Computed values

formula, symmetry, theory, heat of formation [eV/atom]
cobalt gallate, "P4_122, No. 91", r2SCAN+U, -1.94
Na2SnF4, "C2/c, No. 15", r2SCAN, -2.69